{"compound": "bare Ru(0001) surface", "system": "tricarbonyl(2,3-dimethylbutadiene)ruthenium adsorbed, 1.01 nm² cell", "method": "r2SCAN+rVV10", "interatomic distance of the closest molecule–surface ruthenium–ruthenium pair [Å]": 2.76}